Computed values

Compound; Symmetry; System; Method; Result
AgCuSn; P-6m2; on the lattice of AgCuGa; PBEsol; "density of states N(E) averaged over approximately E_F ± 0.2 eV 0.229 states/eV per atom; average v_F 9.150 10⁵ m/s"
InCuHgSiS4; I-4, No. 82; -; HSE06; density of states N(E) averaged over approximately E_F ± 0.2 eV 0.139 states/eV per atom